DFT results

DFT-r2SCAN run on cubic niobium carbide (NbC) in No. 225, vacancy-assisted Au migration, on the Nb sublattice, in a pair with one Nb vacancy finished: gold Bader net charge in the minimum-energy state = -0.50 e, Au magnetic moment in the lowest-energy configuration = 0 μB, ground-state relaxation volume = 1.1 Å³, shortest Au-C distance in the lowest-energy state = 2.50 Å, shortest Au-Nb distance in the lowest-energy state = 2.73 Å